With PBEsol, we obtain for Fe10Ga5Sn (Immm) an enthalpy of formation of -0.07 eV/atom. Calculations on a neutral Ba antisite on the In site (site 3 of 3) in BaAg6In6 (C2/m) (26-atom cell, from the pure elements) with LDA (remark: doubtful: it includes the strain energy of another functional's geometry) yield a formation enthalpy of 0.21 eV.